When the (100) face of tungsten digermanide (WGe2) [I4/mmm] (14.9-Å-thick slab) is calculated with PBE (remark: doubtful: it includes the strain energy of another functional's geometry), the surface energy per unit area is 1.88 J m⁻².